First-principles data

| compound | space group | system | method | result | expt. |
|---|---|---|---|---|---|
| AlTe (aluminum monotelluride) | R3m, #160 | - | DD-r2SCANH | computed smallest direct gap 2.791 eV | - |
| ordered ZnS₀.₆Te₀.₄ | Imm2, #44 | - | HSEsol | computed smallest direct gap 1.647 eV | - |
| ScSeH | P6̄m2, #187 | on the lattice of ScSH | DFT-PBEsol | computed smallest direct gap 0.426 eV | - |
| zincblende magnesium selenide | - | +1.6% biaxial strain in the (001) plane, other dimensions held | DFT-PBEsol | computed smallest direct gap 2.357 eV | unstrained MgSe (zinc blende, F-43m): band gap 4.05 eV (300 K) |
| stannite Cu₂HgSiTe₄ | I4̄2m, #121 | +1.6% uniaxial strain along [100] | DFT-r2SCAN | computed smallest direct gap 0.261 eV | - |
| CuGaS2 | P-4m2 | on the lattice of CuGaSe2 | GW (G0W0@r2SCAN) | computed smallest direct gap 0.515 eV | unstrained CuGaS2 (I-42d): band gap 2.4 eV |
| Cd₂Mg₃S₃Se₂ | Imm2, #44 | - | evGW0@PBEsol | computed smallest direct gap 3.072 eV | - |
| Mg2SeTe | P3m1 | - | GW (G0W0@PBEsol) | computed smallest direct gap 3.027 eV | - |
| NaAgCdSnS₄ | I4̄, #82 | - | DFT-PBEsol | computed smallest direct gap 0.857 eV | - |
| ordered Hg₀.₅Cd₀.₅Te | Cm, #8 | - | r2SCAN0 | computed smallest direct gap 1.529 eV | - |
| SrSnTeO₆ | P312, #149 | - | DFT-HSE06 | computed smallest direct gap 4.815 eV; Voigt–Reuss–Hill shear modulus 48.52 GPa; Hill Young's modulus EH 125.1 GPa; elastic stiffness c11 232.3 GPa; elastic stiffness c12 109.3 GPa; elastic stiffness c13 50.05 GPa | - |
| Zn₄SSeTe₂ | R3m, #160 | - | TASK | computed smallest direct gap 1.743 eV | - |
| Al₃PAs₂ | I4̄m2, #119 | - | M05-2X | computed smallest direct gap 4.670 eV | - |
| MgZnCd₂Te₄ | Cm, #8 | - | DD-r2SCANH | computed smallest direct gap 2.316 eV | - |
| Sr2PbS3 | P-3m1 | - | DSH | computed smallest direct gap 3.222 eV | - |
| CaAg2GeS4 | I222 | +1.5% uniaxial strain along [100], other dimensions held | AM05 | computed smallest direct gap 0.411 eV | - |
| YAgS2 | P2/m | - | DD-RSH-CAM+SOC | computed smallest direct gap 3.433 eV | - |
| Na2Li2SnO4 | C2/m | - | DD-r2SCANH | computed smallest direct gap 5.662 eV | - |
| Rb₂AuCl | Fm3̄m, #225 | - | HSEsol | computed smallest direct gap 4.067 eV; Voigt–Reuss–Hill shear modulus 8.50 GPa; Hill Young's modulus EH 21.77 GPa; elastic stiffness c11 34.70 GPa; elastic stiffness c12 7.39 GPa; elastic stiffness c44 6.13 GPa | - |
| Mg₂Zn₂S₃Te | P3m1, #156 | - | r2SCANh | computed smallest direct gap 1.222 eV | - |
| Al4CO4 | Cmc21 | - | DD-RSH-CAM | computed smallest direct gap 6.831 eV | - |
| rocksalt cesium fluoride | - | - | HSE06@PBE | computed smallest direct gap 7.727 eV | - |
| La₂Pd₂O₅ | P4₂/m, #84 | +3% shear strain between [001] and [110] | DFT-r2SCAN | computed smallest direct gap 1.598 eV | - |
| RbKNaRhH6 | P3m1 | - | DFT (LDA) | computed smallest direct gap 2.835 eV | - |